HSE06 at r2SCAN's lattice gives a defect pair of H at an interstitial site and a Hf dopant on a Ga site in monoclinic gallium oxide (charge 0, at a 6-fold site of Ga, Cs symmetry) a mean bond length d_H–Ga from the defect H to its 2 nearest Ga atoms (80-atom host supercell, 1×1×1 k-mesh) of 1.850 Å.

DFT-r2SCAN gives a defect pair of H at an interstitial site and a vacancy on the N sublattice in gallium nitride (charge 0, Cs symmetry) an average H–Ga bond length over 2 bonds to the defect H of 1.670 Å and a total magnetic moment (spin contribution) of 0 μ_B.